* MnW18S35 (space group P3m1, no. 156): DFT-HSE06 calculated band gap 1.47 eV
* monticellite (CaMgSiO4) (space group Pnma): DFT-r2SCAN G-modulus 59 GPa, E 150 GPa [experiment: shear modulus 55.2 GPa (monticellite (olivine), single crystal, 298 K, isotropic average)]
* Sc3Bi2N2 (space group R-3m, no. 166): DFT-r2SCAN mean atomic volume 18.9 A^3/atom
* InPa2O6 (space group P21/m, no. 11), spin polarisation off: r2SCAN+rVV10 calculated band gap 0.46 eV